First-principles data

V_O defect in the interface region of a-HfO<sub>2</sub> on a-In<sub>3</sub>GaZn<sub>2</sub>O<sub>8</sub> (mixed In/Zn coordination (3 In, 1 Zn), 2.8 Å inside a-In<sub>3</sub>GaZn<sub>2</sub>O<sub>8</sub> from interface 2) was studied in HISS (remark: one site in one model; the glass itself may hold the carrier; a lower structure may be missing; the same calculation in HSE06 missed its lab check), where its transition level above valence band of amorphous In3GaZn2O8 (+2/0) equals 2.80 eV.